Simulation summary

1. IrNiSi2 in Pmn21, (100) surface, 12.2 Å film: MACE-MPA-0 (machine-learned potential) surface energy 1.89 J/m²
2. LiP5(100) surface in Pna21, no. 33, 15.8 Å slab: PBE (remark: doubtful: the cells may differ in a second way, such as a distortion that only some of them made, so their differences needn't come from the stated change) surface energy 0.64 J/m²
3. MgSe2Zn(11-20) surface in P3m1, no. 156, 10.4 Å slab: PBE surface energy 0.34 J/m²
4. orthorhombic AgInS2(010) surface, 8.2 Å slab: LDA (remark: doubtful: it includes the strain energy of another functional's geometry) surface energy 0.47 J/m²
5. sphalerite-type CdSe(110) surface, 13.2 Å slab: WC (remark: doubtful: it includes the strain energy of another functional's geometry) surface energy 0.39 J/m²
6. IrRe3(100) surface in I4/mmm, no. 139, 3.9 Å slab: PBEsol surface energy 3.82 J/m²
7. zinc-blende BiGa(110) surface in F-43m, no. 216, 13.4 Å slab: PET-MAD-S 1.6 (machine-learned potential) surface energy 0.41 J/m²
8. MoP2 in Cmc21, (010) surface, 11.1 Å film: PBEsol surface energy 1.58 J/m²
9. MnP-type CrP(100) surface in Pnma, no. 62, 5.3 Å slab: PBEsol (remark: doubtful) surface energy 2.87 J/m²
10. WC-type MoP(11-20) surface, 8.0 Å slab: revPBE (remark: doubtful: it includes the strain energy of another functional's geometry) surface energy 2.33 J/m²
11. RuVO4 in P21/c, (010) surface, 4.8 Å film: PET-OMat-S (machine-learned potential) surface energy 1.25 J/m²
12. CaSiSr(010) surface in Pnma, no. 62, 9.8 Å slab: LDA (remark: doubtful: it includes the strain energy of another functional's geometry) surface energy 0.84 J/m²
13. W3Mo2 in Fmmm, (010) surface, 6.7 Å film: PBE surface energy 3.19 J/m²
14. Ge2Ni2Sr(101) surface in I4/mmm, no. 139, 11.5 Å slab: PBEsol surface energy 1.19 J/m²
15. rock-salt YS in Fm-3m, (001) surface, 16.4 Å film: r2SCAN surface energy 0.68 J/m²
16. Ga2InP3(010) surface in Imm2, no. 44, 17.7 Å slab: PET-MAD-S 1.6 (machine-learned potential) surface energy 0.83 J/m²
17. C2SiTi(11-20) surface in P3m1, no. 156, 9.7 Å slab: r2SCAN (remark: doubtful: it includes the strain energy of another functional's geometry) surface energy 2.01 J/m²
18. chalcopyrite AgInSe2 in I-42d, (110) surface, 6.6 Å film: PBE surface energy 0.26 J/m²
19. C3Hf4N(11-20) surface in R-3m, no. 166, 6.6 Å slab: PBEsol (remark: doubtful: it includes the strain energy of another functional's geometry) surface energy 3.68 J/m²
20. P2Pd2Sr(100) surface in I4/mmm, no. 139, 4.2 Å slab: r2SCAN surface energy 0.85 J/m²
21. θ-Al2Cu(100) surface in I4/mcm, no. 140, 15.2 Å slab: r2SCAN surface energy 1.48 J/m²
22. Hg3Li in P63/mmc, (0001) surface, 4.8 Å film: SevenNet-0 (machine-learned potential) surface energy 0.16 J/m²
23. B2 MgAu in Pm-3m, (110) surface, 18.7 Å film: PET-MAD-S 1.6 (machine-learned potential) surface energy 0.99 J/m²
24. Na3O4V(100) surface in I-42m, no. 121, 5.0 Å slab: r2SCAN surface energy 0.77 J/m²
25. HfO6Sr2Zr(100) surface in I4/m, no. 87, 11.6 Å slab: MACE-MPA-0+D3(BJ) (machine-learned potential) surface energy 1.42 J/m²
26. Si4TiV(010) surface in P21/m, no. 11, 3.6 Å slab: PBEsol (remark: doubtful: it includes the strain energy of another functional's geometry) surface energy 1.86 J/m²
27. N3Ti2Zr(100) surface in C2/m, no. 12, 13.0 Å slab: r2SCAN surface energy 1.24 J/m²
28. Fe(001) surface in Fm-3m, no. 225, 10.2 Å slab: PBEsol (remark: doubtful) surface energy 3.09 J/m² [expt.: Fe (phase not stated): mean surface energy = 1.95 J/m² (crystal-vapour)]
29. GePbSSe(100) surface in Pmn21, no. 31, 8.1 Å slab: PET-OMAD-S (machine-learned potential) surface energy 0.29 J/m²
30. NiPdSi2(100) surface in Pmn21, no. 31, 6.8 Å slab: r2SCAN surface energy 1.65 J/m²
31. HfO4W(001) surface in P21/c, no. 14, 7.7 Å slab: PBE (remark: doubtful: it includes the strain energy of another functional's geometry) surface energy 1.18 J/m²
32. BTi(001) surface in Pnma, no. 62, 6.9 Å slab: PET-OMat-S (machine-learned potential) surface energy 2.92 J/m²